formula, symmetry, functional, remark, energy relative to the octahedral (1T) structure [meV/atom]
PdSe2 (palladium diselenide), "Pa-3, No. 205", HSE12, doubtful: it includes the strain energy of another functional's geometry, 24.31